Calculated properties

Task: estimate the r2SCAN result for Zr5Mo [C2/m] (+2.4% biaxial strain in the (001) plane).
Answer: electronic density of states near the Fermi level (within about 0.2 eV) 1.281 states/eV per atom, strain energy per atom 12.93 meV per atom and mean biaxial stress (tension positive) 3.727 GPa